Calculated properties

the aqueous equilibrium [SnF3(OH)(H2O)2] + HF ⇌ [SnF4(H2O)2] + H2O by PBE0-D3(BJ)/SMD//B3LYP-D4 with no outer waters (remark: not checked against measurements, and ωB97M-V/SMD's mean absolute error on binding constants is 8.1 log units) → log10 of the equilibrium constant at 25 °C 5.7
[MoO$_{2}$(OH)$_{2}$(H$_{2}$O)](aq) + C$_{4}$H$_{6}$O$_{5}$(aq) = [MoO$_{2}$(C$_{4}$H$_{4}$O$_{5}$)(H$_{2}$O)$_{2}$](aq) + H$_{2}$O, ligand, in any protonation state: L-malate by ωB97M-V/SMD//B3LYP-D4 with 12 explicit outer waters plus a DLPNO-CCSD(T) correction found without them (remark: not checked against measurements, and ωB97M-V/SMD's mean absolute error on binding constants is 1.8 log units) → log10 of the equilibrium constant at 25 °C 6.0
[Zr(C$_{3}$H$_{2}$O$_{4}$)(OH)$_{2}$(H$_{2}$O)$_{4}$](aq) + C$_{3}$H$_{4}$O$_{4}$ ⇌ [Zr(C$_{3}$H$_{2}$O$_{4}$)$_{2}$(H$_{2}$O)$_{4}$](aq) + 2 H$_{2}$O, ligand, in any protonation state: malonate by r²SCAN-D4/SMD//B3LYP-D4 with 12 explicit outer waters (remark: not checked against measurements, and ωB97M-V/SMD's mean absolute error on binding constants is 1.8 log units) → log10 of the equilibrium constant at 25 °C 7.1
[VO(OH)$_{3}$](aq) + H$_{4}$SiO$_{4}$(aq) = [VO(H$_{3}$SiO$_{4}$)(OH)$_{2}$](aq) + H$_{2}$O, ligand, in any protonation state: silicate by DLPNO-CCSD(T)/CBS//B3LYP-D4 plus ωB97M-V/SMD solvation with no outer waters (remark: not checked against measurements, and ωB97M-V/SMD's mean absolute error on binding constants is 8.1 log units; a large T1 diagnostic) → log10 of the equilibrium constant at 25 °C 1.1
[Zr(OH)$_{4}$(H$_{2}$O)$_{2}$](aq) + NO$_{3}$⁻(aq) + H⁺(aq) ⇌ [Zr(NO$_{3}$)(OH)$_{3}$(H$_{2}$O)$_{2}$](aq) + H$_{2}$O, ligand, in any protonation state: nitrate by ωB97M-V/SMD//B3LYP-D4 with 12 explicit outer waters (remark: not checked against measurements, and ωB97M-V/SMD's mean absolute error on binding constants is 1.8 log units) → log10 of the equilibrium constant at 25 °C 1.1, standard Gibbs energy of reaction at 25 °C -6.4 kJ/mol
equilibrium in water between reactants [TaO(OH)$_{4}$(H$_{2}$O)]⁻ + Cl⁻ + H⁺ and products [TaOCl(OH)$_{3}$(H$_{2}$O)]⁻ + H$_{2}$O by LC-ωPBE-D3(BJ)/SMD//B3LYP-D4 with no outer waters and a literature proton hydration energy (remark: not checked against measurements, and ωB97M-V/SMD's mean absolute error on binding constants is 8.1 log units) → log10 of the equilibrium constant at 25 °C 11.9
the aqueous equilibrium [Sb(OH)4]⁻ + C3H4O4 ⇌ [Sb(C3H2O4)(OH)2(H2O)]⁻ + H2O, ligand, in any protonation state: malonate by r²SCAN-D4/SMD//B3LYP-D4 with 12 explicit outer waters (remark: not checked against measurements, and ωB97M-V/SMD's mean absolute error on binding constants is 1.8 log units) → log10 of the equilibrium constant at 25 °C 6.5
[TaO(OH)$_{3}$(H$_{2}$O)$_{2}$](aq) + C$_{4}$H$_{6}$O$_{4}$(aq) = [TaO(C$_{4}$H$_{5}$O$_{4}$)(OH)$_{2}$(H$_{2}$O)$_{2}$](aq) + H$_{2}$O, ligand, in any protonation state: succinate by ωB97M-V/SMD//B3LYP-D4 with 12 explicit outer waters (remark: not checked against measurements, and ωB97M-V/SMD's mean absolute error on binding constants is 1.8 log units) → log10 of the equilibrium constant at 25 °C 1.9, standard Gibbs energy of reaction at 25 °C -11.0 kJ/mol
the aqueous equilibrium [Ta(O2)(OH)4(H2O)]⁻ + H2O2 ⇌ [Ta(O2)2(OH)2(H2O)]⁻ + 2 H2O, ligand, in any protonation state: peroxide by DLPNO-CCSD(T)/CBS//B3LYP-D4 plus ωB97M-V/SMD solvation with no outer waters (remark: not checked against measurements, and ωB97M-V/SMD's mean absolute error on binding constants is 8.1 log units) → log10 of the equilibrium constant at 25 °C 8.6
the aqueous equilibrium [VO2(OH)2]⁻ + C2H4O2 ⇌ [VO2(C2H3O2)(OH)]⁻ + H2O, ligand, in any protonation state: acetate by DLPNO-CCSD(T)/CBS//B3LYP-D4 plus ωB97M-V/SMD solvation with no outer waters (remark: not checked against measurements, and ωB97M-V/SMD's mean absolute error on binding constants is 8.1 log units; a large T1 diagnostic) → log10 of the equilibrium constant at 25 °C 1.2
the aqueous equilibrium [Ta(H3SiO4)(OH)4(H2O)] + H4SiO4 ⇌ [Ta(H3SiO4)2(OH)3(H2O)] + H2O, ligand, in any protonation state: silicate by PBE0-D3(BJ)/SMD//B3LYP-D4 with no outer waters (remark: not checked against measurements, and ωB97M-V/SMD's mean absolute error on binding constants is 8.1 log units) → log10 of the equilibrium constant at 25 °C 2.5
aqueous equilibrium [Ge(OH)5]⁻ + H3PO4 ⇌ [Ge(HPO4)(OH)3]⁻ + 2 H2O, ligand, in any protonation state: phosphate by r²SCAN-D4/SMD//B3LYP-D4 with 12 explicit outer waters (remark: not checked against measurements, and ωB97M-V/SMD's mean absolute error on binding constants is 1.8 log units) → log10 of the equilibrium constant at 25 °C 0.8
[TaO(OH)$_{3}$(H$_{2}$O)$_{2}$](aq) + C$_{3}$H$_{7}$NO$_{3}$ ⇌ [Ta(C$_{3}$H$_{6}$NO$_{3}$)(OH)$_{4}$](aq) + 2 H$_{2}$O, ligand, in any protonation state: L-serinate by ωB97M-V/SMD//B3LYP-D4 with no outer waters (remark: not checked against measurements, and ωB97M-V/SMD's mean absolute error on binding constants is 8.1 log units) → log10 of the equilibrium constant at 25 °C 7.7, standard Gibbs energy of reaction at 25 °C -44.0 kJ/mol
[Ti(OH)$_{4}$(H$_{2}$O)$_{2}$](aq) + C$_{7}$H$_{6}$O$_{3}$ ⇌ [Ti(C$_{7}$H$_{4}$O$_{3}$)(OH)$_{2}$(H$_{2}$O)$_{2}$](aq) + 2 H$_{2}$O, ligand, in any protonation state: salicylate by ωB97M-V/C-PCM//B3LYP-D4 with no outer waters (remark: not checked against measurements, and ωB97M-V/SMD's mean absolute error on binding constants is 8.1 log units) → log10 of the equilibrium constant at 25 °C 6.3
the aqueous equilibrium [TaO(OH)3(H2O)2] + C2H4O2 ⇌ [Ta(C2H3O2)(OH)4(H2O)] + H2O, ligand, in any protonation state: acetate by r²SCAN-D4/SMD//B3LYP-D4 with no outer waters (remark: not checked against measurements, and ωB97M-V/SMD's mean absolute error on binding constants is 8.1 log units) → log10 of the equilibrium constant at 25 °C 5.4
the aqueous equilibrium [WO2(OH)2(H2O)2] + C6H6O3 ⇌ [WO2(C6H5O3)(OH)(H2O)] + 2 H2O, ligand, in any protonation state: maltolate by ωB97M-V/SMD//B3LYP-D4 with 12 explicit outer waters plus a DLPNO-CCSD(T) correction found without them (remark: not checked against measurements, and ωB97M-V/SMD's mean absolute error on binding constants is 1.8 log units) → log10 of the equilibrium constant at 25 °C 7.7
[Ti(OH)$_{4}$(H$_{2}$O)$_{2}$](aq) + C$_{6}$H$_{13}$NO$_{4}$ ⇌ [Ti(C$_{6}$H$_{11}$NO$_{4}$)(OH)$_{2}$](aq) + 4 H$_{2}$O, ligand, in any protonation state: bicinate by r²SCAN-D4/SMD//B3LYP-D4 with no outer waters (remark: not checked against measurements, and ωB97M-V/SMD's mean absolute error on binding constants is 8.1 log units) → log10 of the equilibrium constant at 25 °C 12.4
[Hf(OH)$_{4}$(H$_{2}$O)$_{2}$](aq) + C$_{3}$H$_{6}$O$_{3}$(aq) = [Hf(C$_{3}$H$_{4}$O$_{3}$)(OH)$_{2}$(H$_{2}$O)$_{3}$](aq) + H$_{2}$O, ligand, in any protonation state: L-lactate by DLPNO-CCSD(T)/CBS//B3LYP-D4 plus ωB97M-V/SMD solvation with no outer waters (remark: not checked against measurements, and ωB97M-V/SMD's mean absolute error on binding constants is 8.1 log units) → log10 of the equilibrium constant at 25 °C 5.2
[Ge(OH)$_{4}$](aq) + C$_{3}$H$_{6}$O$_{3}$(aq) = [Ge(C$_{3}$H$_{4}$O$_{3}$)(OH)$_{2}$(H$_{2}$O)](aq) + H$_{2}$O, ligand, in any protonation state: L-lactate by DLPNO-CCSD(T)/CBS//B3LYP-D4 plus ωB97M-V/SMD solvation with no outer waters (remark: not checked against measurements, and ωB97M-V/SMD's mean absolute error on binding constants is 8.1 log units) → log10 of the equilibrium constant at 25 °C -1.6
ligand exchange between [SiO(C$_{6}$H$_{4}$O$_{2}$)(OH)$_{2}$]²⁻ and C$_{6}$H$_{6}$O$_{2}$ in water (yielding [Si(C$_{6}$H$_{4}$O$_{2}$)$_{2}$(OH)$_{2}$]²⁻ + H$_{2}$O), ligand, in any protonation state: catecholate by LC-ωPBE-D3(BJ)/SMD//B3LYP-D4 with no outer waters (remark: not checked against measurements, and ωB97M-V/SMD's mean absolute error on binding constants is 8.1 log units) → log10 of the equilibrium constant at 25 °C 11.6
1:1 complex formation in water (Sb(OH)$_{3}$ + NH$_{3}$ ⇄ Sb(NH$_{3}$)(OH)$_{3}$) by ωB97M-V/SMD//B3LYP-D4 with 12 explicit outer waters plus a DLPNO-CCSD(T) correction found without them (remark: not checked against measurements, and ωB97M-V/SMD's mean absolute error on binding constants is 1.8 log units) → log10 of the equilibrium constant at 25 °C -0.6
the aqueous equilibrium [Zr(OH)2(H2O)6]²⁺ + HF ⇌ [ZrF(OH)(H2O)6]²⁺ + H2O by PBE0-D3(BJ)/SMD//B3LYP-D4 with no outer waters (remark: not checked against measurements, and ωB97M-V/SMD's mean absolute error on binding constants is 8.1 log units) → log10 of the equilibrium constant at 25 °C 9.9
displacement of 3 H$_{2}$O from [Zr(OH)$_{2}$(H$_{2}$O)$_{6}$]²⁺(aq) by C$_{6}$H$_{8}$O$_{7}$(aq) to form [Zr(C$_{6}$H$_{6}$O$_{7}$)(H$_{2}$O)$_{5}$]²⁺(aq), ligand, in any protonation state: citrate by ωB97M-V/SMD//B3LYP-D4 with 12 explicit outer waters (remark: not checked against measurements, and ωB97M-V/SMD's mean absolute error on binding constants is 1.8 log units) → log10 of the equilibrium constant at 25 °C 6.0, standard Gibbs energy of reaction at 25 °C -34.4 kJ/mol
the aqueous equilibrium [MoO2(OH)2(H2O)] + C7H6O3 ⇌ [MoO2(C7H5O3)(OH)(H2O)] + H2O, ligand, in any protonation state: salicylate by ωB97M-V/SMD//B3LYP-D4 with 12 explicit outer waters (remark: not checked against measurements, and ωB97M-V/SMD's mean absolute error on binding constants is 1.8 log units) → log10 of the equilibrium constant at 25 °C 6.2, standard Gibbs energy of reaction at 25 °C -35.3 kJ/mol
ligand exchange between [HfF$_{4}$(OH)$_{2}$]²⁻ and HF in water (yielding [HfF$_{5}$(OH)]²⁻ + H$_{2}$O) by LC-ωPBE-D3(BJ)/SMD//B3LYP-D4 with no outer waters (remark: not checked against measurements, and ωB97M-V/SMD's mean absolute error on binding constants is 8.1 log units) → log10 of the equilibrium constant at 25 °C 12.1
ligand exchange between [TiOF$_{3}$(OH)]²⁻ and HF in water (yielding [TiOF$_{4}$]²⁻ + H$_{2}$O) by ωB97M-V/SMD//B3LYP-D4 with no outer waters (remark: not checked against measurements, and ωB97M-V/SMD's mean absolute error on binding constants is 8.1 log units) → log10 of the equilibrium constant at 25 °C 11.2, standard Gibbs energy of reaction at 25 °C -63.7 kJ/mol
reaction of [TeO(OH)$_{5}$]⁻ with HF in water to give [TeOF(OH)$_{4}$]⁻ and H$_{2}$O by r²SCAN-D4/SMD//B3LYP-D4 with 12 explicit outer waters (remark: not checked against measurements, and ωB97M-V/SMD's mean absolute error on binding constants is 1.8 log units) → log10 of the equilibrium constant at 25 °C 0.7
[WOF$_{3}$(OH)(H$_{2}$O)](aq) + HF(aq) = [WOF$_{4}$(H$_{2}$O)](aq) + H$_{2}$O by r²SCAN-D4/SMD//B3LYP-D4 with 12 explicit outer waters (remark: not checked against measurements, and ωB97M-V/SMD's mean absolute error on binding constants is 1.8 log units) → log10 of the equilibrium constant at 25 °C -6.7
ligand exchange between [Ge(OH)$_{6}$]²⁻ and C$_{2}$H$_{4}$O$_{2}$ in water (yielding [Ge(C$_{2}$H$_{3}$O$_{2}$)(OH)$_{5}$]²⁻ + H$_{2}$O), ligand, in any protonation state: acetate by ωB97M-V/C-PCM//B3LYP-D4 with no outer waters (remark: not checked against measurements, and ωB97M-V/SMD's mean absolute error on binding constants is 8.1 log units) → log10 of the equilibrium constant at 25 °C 8.3
[MoF$_{3}$(OH)(H$_{2}$O)$_{2}$](aq) + HF(aq) = [MoF$_{4}$(H$_{2}$O)$_{2}$](aq) + H$_{2}$O by PBE0-D3(BJ)/SMD//B3LYP-D4 with 12 explicit outer waters (remark: not checked against measurements, and ωB97M-V/SMD's mean absolute error on binding constants is 1.8 log units) → log10 of the equilibrium constant at 25 °C 2.8
reaction [WO(O$_{2}$)$_{2}$(OH)$_{2}$]²⁻ + H$_{2}$O$_{2}$ ⇌ [WO(O$_{2}$)$_{3}$]²⁻ + 2 H$_{2}$O in aqueous solution, ligand, in any protonation state: peroxide by ωB97M-V/SMD//B3LYP-D4 with 12 explicit outer waters plus a DLPNO-CCSD(T) correction found without them (remark: not checked against measurements, and ωB97M-V/SMD's mean absolute error on binding constants is 1.8 log units) → log10 of the equilibrium constant at 25 °C 6.4
the aqueous equilibrium [VO2(OH)2]⁻ + Cl⁻ + H⁺ ⇌ [VO2Cl(OH)]⁻ + H2O by PBE0-D3(BJ)/SMD//B3LYP-D4 with 12 explicit outer waters (remark: not checked against measurements, and ωB97M-V/SMD's mean absolute error on binding constants is 1.8 log units) → log10 of the equilibrium constant at 25 °C -0.6